HSE06 at r²SCAN's lattice predicts that Al incorporated on the Zn sublattice (Al$_\text{Zn}$) in ZnSe (zinc monoselenide) (+1 charge state, T$_{d}$ symmetry) has an average Al–Se bond length (4 bonds of the defect Al, 64-site supercell, single k-point) of 2.404 angstrom.